r2SCANh gives Gd₁₅CuSi₈O₄₀ in P1, triclinic a band gap by r2SCANh of 1.98 eV.

r2SCANh predicts that BaAl₂As₂ in P2₁/c, monoclinic has a band gap by r2SCANh of 1.70 eV.

r2SCANh gives PbGd15O24 in R-3 a band gap by r2SCANh of 2.07 eV and an excess of the least direct gap over the band gap by r2SCANh of 0.12 eV.

r2SCANh predicts that Fe₈SiO₃(PO₄)(P₂O₇)₃ in P1, triclinic has a band gap by r2SCANh of 0.40 eV.